First-principles data

Within r2SCAN+rVV10, HgGaS2Cl in Pmn21 is found to have a total magnetic moment per atom of 0.00 μB per atom.
Rb2O2 in Immm was studied in HSE06, where its total magnetic moment per atom equals 0.00 μB per atom.
Hf7ZrO16 in I-4m2 was studied in r2SCAN, where its total magnetic moment per atom equals 0.00 μB per atom.
Within r2SCAN, K5La4HO8 in P-1 is found to have a total magnetic moment per atom of 0.00 μB per atom.
spinel CdCr2O4 in Fd-3m was studied in r2SCAN, where its total magnetic moment per atom equals 0.00 μB per atom.
Within r2SCAN, TiPt6Sb in R-3m is found to have a total magnetic moment per atom of 0.00 μB per atom.
NiCoCrNbO6 in Pna21 was studied in r2SCAN+rVV10, where its total magnetic moment per atom equals 0.00 μB per atom.
Within PBEsol, Y6Hf12Ga4N9 in C2/m is found to have a total magnetic moment per atom of 0.00 μB per atom.
Within r2SCAN+rVV10, CaLu2ZrS6 in C2/c is found to have a total magnetic moment per atom of 0.00 μB per atom.
FeW4(N3)23NF in P1 was studied in r2SCAN+rVV10 (remark: the magnetic order is undecided), where its total magnetic moment per atom equals 0.07 μB per atom.
Sr16Ca7NiTiW7O48 in P1 was studied in r2SCANh, where its total magnetic moment per atom equals 0.03 μB per atom.
Li2Ni2(SO4)3 in Cc was studied in r2SCAN+U, where its total magnetic moment per atom equals 0.00 μB per atom.
Within r2SCAN, Y8Si5 in I4/mcm (remark: the magnetic order is undecided) is found to have a total magnetic moment per atom of 0.14 μB per atom.
Rb2NaSc7Al8F48 in R-3m was studied in r2SCAN, where its total magnetic moment per atom equals 0.00 μB per atom.
Cu5Sn2 in R-3m was studied in r2SCAN, where its total magnetic moment per atom equals 0.00 μB per atom.
Ac2SbN in P21/m was studied in r2SCAN, where its total magnetic moment per atom equals 0.00 μB per atom.
Within r2SCAN, DyMgB5O10 in P21/c (remark: 4f moments left out) is found to have a total magnetic moment per atom of 0.00 μB per atom.
Within HSE06, Ac2FeGaO6 in C2/m is found to have a total magnetic moment per atom of 0.00 μB per atom.
Within PBEsol, La17ScZn18Si18 in P-62m is found to have a total magnetic moment per atom of 0.00 μB per atom.
MgC2 in P42/mnm was studied in r2SCAN, where its total magnetic moment per atom equals 0.00 μB per atom.
Within r2SCANh, PtGe11O24 in C2/c is found to have a total magnetic moment per atom of 0.00 μB per atom.
VSi2 in I4/mmm was studied in r2SCAN, where its total magnetic moment per atom equals 0.00 μB per atom.
Within r2SCAN, Ti21WMo6N30 in P-31m is found to have a total magnetic moment per atom of 0.00 μB per atom.
La2MgSi2 in Cmmm was studied in r2SCAN, where its total magnetic moment per atom equals 0.00 μB per atom.
Ba4SiSb4 in P42/nmc was studied in r2SCAN, where its total magnetic moment per atom equals 0.00 μB per atom.
Sr5LaAlHf3Ge2O18 in Cm was studied in r2SCAN, where its total magnetic moment per atom equals 0.00 μB per atom.
Within r2SCAN, Ca2Y2HfCO2N2 in P4/nmm is found to have a total magnetic moment per atom of 0.00 μB per atom.
Within r2SCAN, KZr10O2N9 in R-3m is found to have a total magnetic moment per atom of 0.00 μB per atom.
Within r2SCAN, Ge2O3 in R-3c is found to have a total magnetic moment per atom of 0.00 μB per atom.
Pd2IrAsTe2 in Pnma was studied in r2SCAN, where its total magnetic moment per atom equals 0.00 μB per atom.
Ba6PdBi2 in P-62m was studied in r2SCAN+rVV10 (remark: the magnetic order is undecided), where its total magnetic moment per atom equals 0.11 μB per atom.
Within r2SCAN, Mn2BiTe in Pmma is found to have a total magnetic moment per atom of 0.00 μB per atom.